DFT results

[DFT (r2SCAN)] Y3Mg2N4Cl (space group P-3m1): formation energy per atom = -1.70 eV/atom
[r2SCAN+rVV10] SrGa2Te4 (space group Cccm): formation energy per atom = -0.88 eV/atom
[r2SCAN+rVV10] elpasolite Cs2NaScBr6 (space group Fm-3m): formation energy per atom = -2.04 eV/atom
[hybrid DFT (HSE06)] TlY2Cl7 (space group R3): formation energy per atom = -2.21 eV/atom
[r2SCAN+rVV10] Zr3O5(SeO4) (space group P-3): formation energy per atom = -2.78 eV/atom
[DFT (r2SCAN)] CuNiO2 (space group C2): formation energy per atom = -0.93 eV/atom
[DFT (PBE)] nitratine (NaNO3): formation energy per atom = -0.95 eV/atom [experiment: formation enthalpy = -466.68 kJ/mol (298 K)]
[r2SCAN+U] α-quartz GeO2: formation energy per atom = -1.86 eV/atom [experiment: formation enthalpy = -552.3 kJ/mol (hexagonal, 298 K)]